DFT results

Within Boltzmann equation in PET-MAD, on a structure that the potential relaxed and DFT didn't, Cu2GeTeS2 (Imm2) (temperature: 300) is found to have an off-diagonal fraction κOD/κL at 300 K (phonon Boltzmann transport, MLFF) of 2.07 %, a four-phonon scattering fraction for heat-carrying phonons at 300 K (BTE, MLIP) of 19.1 %, a thermal-conductivity-weighted median phonon mean free path at 300 K from the BTE with a machine-learning interatomic potential of 96.7 nm, a lattice thermal conductivity along the a axis at 300 K from the Boltzmann transport equation with a machine learning interatomic potential of 5.77 W/(m·K), a lattice thermal conductivity along the b axis at 300 K from the Boltzmann transport equation with a machine-learning potential of 4.17 W/(m·K) and a κph ∥ c (300 K, BTE, ML potential) of 4.07 W/(m·K).
Ca6HfO8 (Fm-3m) (temperature: 300) was studied in Boltzmann equation in PET-MAD, on a structure that the potential relaxed and DFT didn't, where its off-diagonal fraction κOD/κL at 300 K (phonon Boltzmann transport, MLFF) equals 5.18 %, its four-phonon scattering fraction for heat-carrying phonons at 300 K (BTE, MLIP) equals 3.3 %, its thermal-conductivity-weighted median phonon mean free path at 300 K from the BTE with a machine-learning interatomic potential equals 45.6 nm, its lattice thermal conductivity along the a axis at 300 K from the Boltzmann transport equation with a machine learning interatomic potential equals 7.64 W/(m·K), its lattice thermal conductivity along the b axis at 300 K from the Boltzmann transport equation with a machine-learning potential equals 7.64 W/(m·K) and its κph ∥ c (300 K, BTE, ML potential) equals 7.64 W/(m·K).
Within Boltzmann equation in PET-MAD, on a structure that the potential relaxed and DFT didn't, Na2AgSb (Cmcm) (temperature: 300) is found to have an off-diagonal fraction κOD/κL at 300 K (phonon Boltzmann transport, MLFF) of 8.69 %, a four-phonon scattering fraction for heat-carrying phonons at 300 K (BTE, MLIP) of 12.3 %, a thermal-conductivity-weighted median phonon mean free path at 300 K from the BTE with a machine-learning interatomic potential of 16.7 nm, a lattice thermal conductivity along the a axis at 300 K from the Boltzmann transport equation with a machine learning interatomic potential of 0.93 W/(m·K), a lattice thermal conductivity along the b axis at 300 K from the Boltzmann transport equation with a machine-learning potential of 1.21 W/(m·K) and a κph ∥ c (300 K, BTE, ML potential) of 1.76 W/(m·K).